First-principles data

SnS2, sheet, +2% biaxial strain in its plane
functional: GGA-PBE
ionisation energy: 6.9 eV

GaSbBr<sub>6</sub>, two-dimensional crystal, +6% biaxial strain in its plane
functional: HSE06@PBE
ionisation energy: 7.5 eV

SnCdSSe, two-dimensional crystal
functional: GGA-PBE
ionisation energy: 4.7 eV

GaSe, two-dimensional crystal
functional: GGA-PBEsol
ionisation energy: 5.6 eV

GeSSe, sheet, +2% biaxial strain in its plane
functional: PBE+D3(BJ)-ATM+SOC
remark: doubtful
ionisation energy: 6.1 eV

WSe<sub>2</sub>, two-dimensional crystal
functional: revPBE
ionisation energy: 5.0 eV

WTeSe, sheet, +1.5% biaxial strain in its plane
functional: GGA-PBE
ionisation energy: 4.9 eV

Sb<sub>2</sub>Se<sub>2</sub>Te, two-dimensional crystal
functional: r²SCAN
ionisation energy: 5.7 eV

GeSe, two-dimensional crystal, +1.5% biaxial strain in its plane
functional: HSE
ionisation energy: 4.7 eV

SnSe, two-dimensional crystal
functional: HSE03
remark: doubtful: the k-points may have missed a band edge, or a crossing of bands
ionisation energy: 4.3 eV

BiSbI<sub>6</sub>, two-dimensional crystal
functional: PBE+D3(BJ)
ionisation energy: 6.2 eV

SnO, sheet
functional: GGA-PBE
ionisation energy: 5.3 eV

GaS, two-dimensional crystal, +1.2% biaxial strain in its plane
functional: WC
ionisation energy: 6.1 eV

BiTeI, two-dimensional crystal, +1% biaxial strain in its plane
functional: r²SCAN
remark: doubtful
ionisation energy: 6.3 eV

PbCl<sub>2</sub>, two-dimensional crystal
functional: r²SCAN
ionisation energy: 7.6 eV

AgSbBr<sub>4</sub>, two-dimensional crystal
functional: LDA
ionisation energy: 6.1 eV